Simulation summary

Rb₃Ca₂PuO₆ (C2/m, No. 12)
functional: r2SCAN+U
number of electrons in occupied 2p states per O atom: 5.1
barycentre of the filled part of the O 2p band referenced to the valence band edge Ev: -1.79 eV

GdOsIrSi₂ (I4̄m2, No. 119)
functional: r2SCAN meta-GGA
number of electrons in occupied 5d states per Gd atom: 2.2
occupied Gd 5d band centre relative to EF: -3.09 eV
number of electrons in occupied 4f states per Gd atom: 7.1
occupied Gd 4f band centre relative to EF: -5.13 eV
number of electrons in occupied 5d states per Os atom: 7.2
occupied Os 5d band centre relative to EF: -2.84 eV

uklonskovite (NaMg(SO₄)F·2H₂O)
functional: r2SCAN meta-GGA
number of electrons in occupied 1s states per H atom: 0.4
barycentre of the filled part of the H 1s band referenced to the valence band edge Ev: -7.09 eV
number of electrons in occupied 3p states per S atom: 1.2
barycentre of the filled part of the S 3p band referenced to the valence band edge Ev: -5.87 eV
number of electrons in occupied 2p states per O atom: 5.0
barycentre of the filled part of the O 2p band referenced to the valence band edge Ev: -3.12 eV

Ru2VGe (Fm-3m)
functional: r2SCAN meta-GGA
number of electrons in occupied 4d states per Ru atom: 7.5
occupied Ru 4d band centre relative to EF: -3.35 eV
number of electrons in occupied 3d states per V atom: 3.8
occupied V 3d band centre relative to EF: -2.59 eV
number of electrons in occupied 4s states per Ge atom: 1.3
occupied Ge 4s band centre relative to EF: -10.41 eV

Au₂Bi₂Sb (R3̄m, No. 166)
functional: r2SCAN+rVV10
number of electrons in occupied 5d states per Au atom: 9.6
occupied Au 5d band centre relative to EF: -4.87 eV
number of electrons in occupied 6s states per Bi atom: 1.9
occupied Bi 6s band centre relative to EF: -10.96 eV
number of electrons in occupied 6p states per Bi atom: 3.2
occupied Bi 6p band centre relative to EF: -2.99 eV

CuMg₃₀CrO₃₂ (P4/mmm, No. 123)
functional: r2SCAN+U
number of electrons in occupied 3d states per Cu atom: 9.9
barycentre of the filled part of the Cu 3d band referenced to the valence band edge Ev: -0.87 eV
number of electrons in occupied 3d states per Cr atom: 4.2
barycentre of the filled part of the Cr 3d band referenced to the valence band edge Ev: -4.46 eV
number of electrons in occupied 2p states per O atom: 5.5
barycentre of the filled part of the O 2p band referenced to the valence band edge Ev: -5.31 eV

MnPtAl (P6₃/mmc, No. 194)
functional: r2SCAN meta-GGA
number of electrons in occupied 3d states per Mn atom: 5.5
occupied Mn 3d band centre relative to EF: -3.20 eV
number of electrons in occupied 5d states per Pt atom: 9.1
occupied Pt 5d band centre relative to EF: -4.08 eV
number of electrons in occupied 3p states per Al atom: 2.5
occupied Al 3p band centre relative to EF: -3.96 eV

Ag₃PTe₄ (Pmn2₁, No. 31)
functional: r2SCAN+rVV10
number of electrons in occupied 5p states per Te atom: 4.4
barycentre of the filled part of the Te 5p band referenced to the valence band edge Ev: -3.03 eV

K₂PtAs₂ (Cmcm, No. 63)
functional: r2SCAN+rVV10
number of electrons in occupied 4p states per As atom: 3.8
barycentre of the filled part of the As 4p band referenced to the valence band edge Ev: -3.37 eV

YPt₂Ge₃ (C2/m, No. 12)
functional: r2SCAN meta-GGA
number of electrons in occupied 4d states per Y atom: 2.1
occupied Y 4d band centre relative to EF: -3.22 eV
number of electrons in occupied 5d states per Pt atom: 8.9
occupied Pt 5d band centre relative to EF: -4.00 eV
number of electrons in occupied 4s states per Ge atom: 1.5
occupied Ge 4s band centre relative to EF: -8.78 eV

Nb₄SiC₂ (Cmcm, No. 63)
functional: r2SCAN meta-GGA
number of electrons in occupied 4d states per Nb atom: 4.1
occupied Nb 4d band centre relative to EF: -3.34 eV
number of electrons in occupied 3p states per Si atom: 2.8
occupied Si 3p band centre relative to EF: -3.83 eV
number of electrons in occupied 2p states per C atom: 3.2
occupied C 2p band centre relative to EF: -4.48 eV

K₄BeAs₂ (R3̄m, No. 166)
functional: r2SCAN+rVV10
number of electrons in occupied 3p states per K atom: 6.0
barycentre of the filled part of the K 3p band referenced to the valence band edge Ev: -14.34 eV
number of electrons in occupied 4s states per As atom: 1.6
barycentre of the filled part of the As 4s band referenced to the valence band edge Ev: -9.16 eV
number of electrons in occupied 4p states per As atom: 4.4
barycentre of the filled part of the As 4p band referenced to the valence band edge Ev: -0.87 eV

La3CoZn (C2/m)
functional: r2SCAN meta-GGA
number of electrons in occupied 5d states per La atom: 2.5
occupied La 5d band centre relative to EF: -1.50 eV
number of electrons in occupied 4f states per La atom: 0.2
occupied La 4f band centre relative to EF: -1.18 eV
number of electrons in occupied 3d states per Co atom: 7.9
occupied Co 3d band centre relative to EF: -1.71 eV

Sr₂Au₃Sn₄Bi (P4̄m2, No. 115)
functional: r2SCAN meta-GGA
number of electrons in occupied 6s states per Bi atom: 1.8
occupied Bi 6s band centre relative to EF: -11.53 eV
number of electrons in occupied 6p states per Bi atom: 3.3
occupied Bi 6p band centre relative to EF: -4.00 eV

La₄NiIn₁₂ (Im3̄m, No. 229)
functional: r2SCAN meta-GGA
number of electrons in occupied 5d states per La atom: 2.4
occupied La 5d band centre relative to EF: -2.16 eV
number of electrons in occupied 4f states per La atom: 0.1
occupied La 4f band centre relative to EF: -1.24 eV
number of electrons in occupied 3d states per Ni atom: 8.9
occupied Ni 3d band centre relative to EF: -1.87 eV

Y₃CuTe₂ (C2/m, No. 12)
functional: r2SCAN+rVV10
number of electrons in occupied 4d states per Y atom: 2.2
occupied Y 4d band centre relative to EF: -2.39 eV
number of electrons in occupied 3d states per Cu atom: 9.7
occupied Cu 3d band centre relative to EF: -3.27 eV
number of electrons in occupied 5s states per Te atom: 1.6
occupied Te 5s band centre relative to EF: -12.29 eV